First-principles data

Ge dangling bond (backed by two Si and one Ge) with N in place of the Ge near the interface of SiO2 on relaxed Si0.5Ge0.5(001), z = 0.5 Å into Si<sub>0.5</sub>Ge<sub>0.5</sub>, with z = 0 at interface 2
functional: HSE06
remark: one site in one model; not checked against measurements
passivation reaction energy (negative if exothermic) exchanging atoms with N2 molecules and Ge (Fermi level at mid-gap of Si0.5Ge0.5): -0.58 eV